Computed values

When Ag3Sb [Pmm2] (+1.5% biaxial strain in the (001) plane) is calculated with PBEsol, the density of states within about 0.2 eV of the Fermi level is 0.285 states/eV per atom, the mean Fermi velocity is 9.598 10⁵ m/s, the energy relative to the unstrained cell is 2.495 meV/atom and the mean in-plane stress, positive in tension is 1.422 GPa.
We ran PBE on half-Heusler MgCuBi [#216] and found that its density of states within about 0.2 eV of the Fermi level is 0.196 states/eV per atom, its mean Fermi velocity is 7.781 10⁵ m/s, its shear modulus (Hill average) is 31.56 GPa, its Young's modulus (Hill average) is 79.93 GPa, its elastic constant C11 is 92.25 GPa and its elastic constant C12 is 39.41 GPa.
When WMoP2I2 [P-6m2] is calculated with LDA, the density of states within about 0.2 eV of the Fermi level is 0.573 states/eV per atom.
We ran PW91 on orthorhombic hafnium monosilicide [#65] (on the lattice of TiSi) and found that its density of states within about 0.2 eV of the Fermi level is 0.333 states/eV per atom and its mean Fermi velocity is 6.505 10⁵ m/s.
When MnVAs2 [P-3m1] is calculated with PBE, the density of states within about 0.2 eV of the Fermi level is 0.749 states/eV per atom, the mean Fermi velocity is 2.568 10⁵ m/s, the spin polarisation near the Fermi level is -16.02 % and the largest spin moment on one atom is 2.769 μB.
We ran SCAN on orthorhombic ordered Cs<sub>0.5</sub>K<sub>0.5</sub>CaP [#47] and found that its density of states within about 0.2 eV of the Fermi level is 0.276 states/eV per atom.
When hexagonal PbGe [#186] (-0.75% biaxial strain in the (11-20) plane) is calculated with r2SCAN, the density of states within about 0.2 eV of the Fermi level is 0.102 states/eV per atom, the energy relative to the unstrained cell is 1.079 meV/atom and the mean in-plane stress, positive in tension is -0.650 GPa.
We ran PBE+D3(BJ) on orthorhombic ZrMoPI [#25] and found that its density of states within about 0.2 eV of the Fermi level is 0.536 states/eV per atom and its mean Fermi velocity is 3.015 10⁵ m/s.
We ran PBEsol on tetragonal TaCu [#129] and found that its density of states within about 0.2 eV of the Fermi level is 0.919 states/eV per atom and its mean Fermi velocity is 3.133 10⁵ m/s.
When B2 LuAu (-1% biaxial strain in the (111) plane) is calculated with SCAN, the density of states within about 0.2 eV of the Fermi level is 0.424 states/eV per atom, the mean Fermi velocity is 8.324 10⁵ m/s, the energy relative to the unstrained cell is 3.121 meV/atom and the mean in-plane stress, positive in tension is -2.013 GPa.
When AgPdNi2Si4 [Pm] is calculated with r2SCAN, the density of states within about 0.2 eV of the Fermi level is 0.315 states/eV per atom.
We ran WC on trigonal Pb<sub>3</sub>Ge<sub>2</sub>Si [#156] (at 0.5 GPa) and found that its density of states within about 0.2 eV of the Fermi level is 0.156 states/eV per atom.